DFT results

Task: estimate the GGA-PBE result for La2HfO5 in P21/m.
Answer: computed minimum direct band gap 4.26 eV

Task: estimate the GGA-PBE result for anticotunnite lithia.
Answer: computed minimum direct band gap 5.41 eV

Task: estimate the HSEsol result for cubic Cs2LiBiBr6 in Fm-3m, no. 225.
Answer: computed minimum direct band gap 4.08 eV, crystallographic density D_x 4.70 g/cc and decomposition energy ΔE_d (compound minus competing phases) 6 meV/atom

Task: estimate the HSE result for orthorhombic rubidium auride in Pnma, no. 62.
Answer: computed minimum direct band gap 0.82 eV and computed band gap in the presence of spin-orbit coupling 0.83 eV

Task: estimate the HSE result for CsMn2F5 in Pmmm.
Answer: computed minimum direct band gap 5.00 eV

Task: estimate the r2SCAN+rVV10 result for monoclinic CaGdAgS3 in C2/m, no. 12.
Answer: computed minimum direct band gap 2.32 eV

Q: What does HSE give for monoclinic La2PtH3O2 in C2/m, no. 12?
A: The computed minimum direct band gap is 0.78 eV.

Task: estimate the r2SCAN+rVV10 result for monoclinic LiNbN2 in Pc, no. 7.
Answer: computed minimum direct band gap 1.91 eV

Task: estimate the HSE result for BaTlGeH in P3m1.
Answer: computed minimum direct band gap 0.24 eV, crystallographic density D_x 7.02 g/cc and decomposition energy ΔE_d (compound minus competing phases) 76 meV/atom

Task: estimate the r²SCAN result for Cu2Fe5S8 in P-4m2.
Answer: computed minimum direct band gap 0.30 eV

Experimentally, HgSe (F-43m) has a band gap of 0.0 eV (zero-gap material).
Q: What does GGA-PBE give for trigonal mercuric selenide in P3_221, no. 154?
A: The computed minimum direct band gap is 1.22 eV.

Task: estimate the HSE result for tetragonal Li3CuCl4 in I-42m, no. 121.
Answer: computed minimum direct band gap 4.69 eV

Q: What does r2SCAN+rVV10 give for triclinic RbMn(OH)4 in P-1, no. 2?
A: The computed minimum direct band gap is 2.03 eV.

Task: estimate the HSE result for orthorhombic Tl4HgTe2Se in Iba2, no. 45.
Answer: computed minimum direct band gap 0.54 eV

Q: What does r2SCAN+D4 give for tetragonal IrCuH8 in I-4, no. 82?
A: The computed minimum direct band gap is 3.35 eV.

Q: What does r²SCAN give for tetragonal RbLi4Br5 in I-4, no. 82?
A: The computed minimum direct band gap is 5.18 eV.